Within HSE06, NaLiGa2Te4 (I-4) is found to have an E_f of -0.72 eV/atom.
Within HSE06, MoSiSb (P4/nmm) (remark: doubtful: it includes the strain energy of another functional's geometry) is found to have an E_f of -0.15 eV/atom.